1. rhombohedral Ga$_{2}$O$_{3}$(01$\bar{1}$2) on top of LaGaO$_{3}$(110): r2SCAN+rVV10 interfacial work of separation 1.84 J m⁻², shortest interfacial contact distance 1.89 angstrom, potential step due to the interface dipole 0.87 eV